Computed values

The (100) surface plane of La1 Ni1 O4 Sr1 [I4mm] (9.5 Å film) was studied in AM05 (remark: doubtful), where its near-EF spin polarization equals -26.89 %.